Q: What does r²SCAN+rVV10 give for BaSnOTe in Pnma, no. 62 (remark: without LO-TO splitting)?
A: The maximum zone-center phonon frequency (no LO-TO splitting) is 578 cm-1.

Task: estimate the r²SCAN result for Mg₂VN₃ in Cmc2₁, no. 36.
Answer: highest longitudinal piezoelectric constant e 1.72 C/m², maximum longitudinal piezoelectric strain coefficient 33.2 pC/N, maximum shear piezoelectric response d_shear 36.5 pC/N, hydrostatic d coefficient magnitude 8.5 pC/N, longitudinal piezoelectric g constant maximised over direction 167 mV m/N and highest electromechanical coupling constant K² (thickness mode) 14.6 %